{"compound": "monoclinic hafnia", "system": "substitutional lanthanum impurity at the hafnium site next to copper in an interstitial position, net spin 1 μB at charge +1 and 0 μB at charge 0", "method": "DD-r²SCAN", "remark": "one vibration describes it poorly; such values missed their lab check", "HR factor, q = +1, starting at the q = 0 geometry": 72, "ħΩ (charge +1, +1/0 configuration coordinate) [meV]": 23, "HR factor, q = 0, starting at the q = +1 geometry": 69, "ħΩ (charge 0, +1/0 configuration coordinate) [meV]": 18, "spectral width of the emission at T = 0 K (e⁻ capture, initial q = +1) [eV]": 0.44}
{"compound": "diamond(100)-(2×1) with each dimer atom capped by one F", "system": "etch step (*C)2(*CF)CF + HF(g) → (*C)(*CF)CF2 + *CH (HF breaking the C-C back bond), 1.01 nm² cell", "method": "HSE06-D3(BJ)//r²SCAN+rVV10 with a CCSD(T) cluster correction", "remark": "not checked against measurements", "ΔE_ads prior to reaction (< 0 when bound) [eV]": -0.05, "reaction energy from separated reactants to product [eV]": 4.95}
{"compound": "clean GaAs(110) slab", "system": "surface Ga atom (bonded to 3 As, and to O of the adsorbate; 0.4 Å below the adsorbate-free surface's top heavy atom; one of 2 alike) beside intact adsorbed O3, coverage 0.74 per nm²", "method": "r²SCAN+rVV10", "remark": "at best metastable, as a reacted form is lower; a bond of the surface opens", "shortest Ga-As bond distance [Å]": 2.45, "longest Ga–As bond length [Å]": 2.55, "interatomic distance of the Ga-O bond (substrate to adsorbate) [Å]": 2.08}
{"compound": "monoclinic gallium(III) oxide", "system": "substitutional carbon impurity at the oxygen site next to an oxygen-site vacancy, charge -1, spin 1/2, on the O site with 3 Ga at a mean 1.91 Å and the O site with 4 Ga at a mean 2.01 Å, about Cs symmetry, nucleus: O with 4 Ga at 1.89 to 2.06 Å, 1.89 Å from the atom with the most spin", "method": "r²SCAN on HSE06 geometries", "remark": "this charge is never the stable one", "electric quadrupole interaction constant eQV_zz/h of O-17 [MHz]": -2.02, "∫(ρ↑ − ρ↓) dV over the atom's Voronoi cell [electrons]": 0.053}